Calculated properties

* Ru4Pt3 in #139, V(Ru) (q = 0) center (site 2 of 2), 35-atom cell, Ru-rich: PBEsol defect formation energy 2.5 eV
* Pt2PdGe4 in #166, (11-20) slab, 9.9 Å film: HSE06 E_vac − E_F 4.7 eV
* Ru4SiGe in #31: r2SCAN mean bond length at the Ge site for 10-fold coordination 2.614 Å
* CuSnBiSe3 in #11, Cu(Sn) (q = 0) center, 24-atom cell, from the pure elements: r²SCAN+rVV10 defect formation energy 1.2 eV